First-principles data

| Crystal | Space group | Case | Functional | Average volume per atom [Å^3/atom] |
|---|---|---|---|---|
| Ba<sub>4</sub>RhAsBrCl | P2/m, monoclinic | uniaxial strain ε = +1% along [010] | r2SCAN | 36.1 |